Calculated properties

CoSiO3 (space group Pbca) | r²SCAN+U | electron mass (along a): 13 m_e
C₁₁H₁₆ClNO₃ (space group P1̄) | r²SCAN+rVV10 | electron mass (at 2° from a): 11 m_e
C7H7CeN2O8 (space group P-1) | r²SCAN+rVV10 | electron mass (at 4° from a): 3.0 m_e | electron mass (at 8° from the normal to the ab plane): 16 m_e | electron mass (at 12° from b): 43 m_e
ordered RbAsSe₁.₅S₀.₅ (space group P1) | r²SCAN+rVV10 | electron mass (at 12° from a): 0.38 m_e | electron mass (at 14° from [01−1]): 2.8 m_e | electron mass (at 23° from the normal to the ac plane): 4.9 m_e
C₁₂H₈Cl₃NO₂S (space group P1̄) | r²SCAN+rVV10 | electron mass (at 17° from [10−1]): 3.3 m_e | electron mass (at 18° from b): 5.7 m_e | electron mass (at 16° from [1−11]): 13 m_e
Ra₃TiS₅ (space group I4/mcm) | r²SCAN+rVV10 | electron mass (in the ab plane): 1.9 m_e | electron mass (along c): 5.4 m_e
Ra₂CdO₂Cl₂ (space group C2/m) | r²SCAN+rVV10 | electron mass (along b): 0.37 m_e | electron mass (along c): 0.39 m_e | electron mass (normal to the bc plane): 0.42 m_e
C₁₈H₁₀F₆ (space group P1̄) | r²SCAN+rVV10 | electron mass (at 18° from [1−1−1]): 0.23 m_e | electron mass (at 15° from b): 4.3 m_e | electron mass (at 8° from [101]): 26 m_e